Simulation summary

Within HSE06 on r²SCAN+rVV10 geometries, perovskite-type SrTiO3 in which neodymium replaces 3 of the strontium atoms and aluminum replaces 3 of the titanium atoms in 8 formula units (one special quasirandom structure, stress-free) (remark: not checked against measurements; the frozen 4f shell biases this method) is found to have an energy relative to 0.625 perovskite SrTiO3 + 0.375 perovskite NdAlO3 of 87.7 meV per formula unit.